compound; symmetry; theory; result
LiWF6; P-1; r2SCAN+U; "stiffness matrix element C24 6.8 GPa; stiffness matrix element C25 -0.9 GPa; stiffness matrix element C26 -0.3 GPa; stiffness matrix element C34 -0.8 GPa; stiffness matrix element C35 0.6 GPa; stiffness matrix element C36 -0.8 GPa"
Co3Sn2S2; R-3m; DFT (r2SCAN); "stiffness matrix element C11 184 GPa; stiffness matrix element C12 79.0 GPa; stiffness matrix element C13 66.1 GPa; stiffness matrix element C33 226 GPa; stiffness matrix element C44 71.9 GPa; stiffness matrix element C14 -8.8 GPa"
Sr2MgSn; Fm-3m; DFT (r2SCAN); "stiffness matrix element C11 43.8 GPa; stiffness matrix element C12 20.7 GPa; stiffness matrix element C44 28.8 GPa"
triclinic IrRu2V; No. 1; DFT (r2SCAN); "stiffness matrix element C45 8.2 GPa; stiffness matrix element C46 8.1 GPa; stiffness matrix element C56 -7.6 GPa"